* amorphous SiO2 slab terminated with OH at an areal density of 4.1 nm⁻², etch step (*O)2SiF2 + Cl2(g) → (*O)SiClF2 + *OCl (Cl2 breaking the Si-O back bond; once the site has reacted with 1 HF), at the Si that starts bonded to F at 1.57, F at 1.58, O at 1.60 and O at 1.61 Å, whose 1.60 Å bond breaks, 1.45 nm² cell: RPBE//r2SCAN+rVV10 (remark: r2SCAN+rVV10 missed its lab check on barriers; a higher saddle may lie on the way; a lower path may exist; a spin crossing wasn't calculated; one patch of a glass that a learned potential made; one site of one small amorphous model; the surface is metastable, as it has a lower form) activation barrier (from the adsorbed state) 3.48 eV, transition-state energy (relative to the separated reactants) 3.58 eV, reverse barrier 2.20 eV, overall barrier (largest rise from any state to a later one) 3.58 eV